Calculated properties

PET-MAD-S 1.6 (machine-learned potential) predicts that ordered Ba0.5Sr0.5F [R-3m, no. 166] has a G_VRH of 19.63 GPa, an E_VRH of 49.74 GPa, a C11 of 62.24 GPa, a C12 of 20.38 GPa, a C13 of 20.64 GPa and a C33 of 73.06 GPa.

PBEsol predicts that Sr6Sn2O [P-3m1] has a G_VRH of 18.47 GPa, an E_VRH of 46.37 GPa, a C11 of 68.47 GPa, a C12 of 15.38 GPa, a C13 of 11.65 GPa and a C33 of 69.58 GPa.

MACE-MPA-0 (machine-learned potential) gives MgZn5O6 [C2/m] a G_VRH of 69.37 GPa, an E_VRH of 183.9 GPa, a VRH Poisson's ratio of 0.326, a longitudinal wave velocity of the polycrystalline aggregate of 6.618 km/s, a transverse wave speed cT in a polycrystalline solid of 3.365 km/s and a Debye temperature derived from elastic moduli of 519.4 K.

MACE-MPA-0 (machine-learned potential) gives Ta5RhPt4 [P4/mmm] a G_VRH of 101.6 GPa, an E_VRH of 269.6 GPa, a C11 of 400.1 GPa, a C12 of 175.0 GPa, a C13 of 183.9 GPa and a C33 of 464.6 GPa.

SevenNet-0 (machine-learned potential) gives Bi4Al3GaO12 [P2, no. 3] a G_VRH of 38.34 GPa, an E_VRH of 99.52 GPa, a highest zone-center phonon frequency of the computed cell of 763.2 cm⁻¹, a formation energy referenced to the Pcca phases of BiGaO3 and BiAlO3 of 2.906 meV/atom, a VRH Poisson's ratio of 0.298 and a longitudinal wave velocity of the polycrystalline aggregate of 4.369 km/s.

PET-OMat-S (machine-learned potential) gives Pb2CdTe3 [Immm] a G_VRH of 15.87 GPa, an E_VRH of 41.96 GPa, a VRH Poisson's ratio of 0.322, a longitudinal wave velocity of the polycrystalline aggregate of 2.825 km/s, a transverse wave speed cT in a polycrystalline solid of 1.448 km/s and a Debye temperature derived from elastic moduli of 150.2 K.

PBEsol predicts that CaMgTe2O8 [P-3m1, no. 164] has a G_VRH of 11.21 GPa, an E_VRH of 31.90 GPa, a C11 of 125.7 GPa, a C12 of 79.42 GPa, a C13 of 39.43 GPa and a C33 of 86.74 GPa.

PBEsol predicts that Mg2Cd2S3Te [P3m1, no. 156] has a G_VRH of 15.25 GPa, an E_VRH of 41.60 GPa, a C11 of 75.53 GPa, a C12 of 43.13 GPa and a C13 of 38.21 GPa.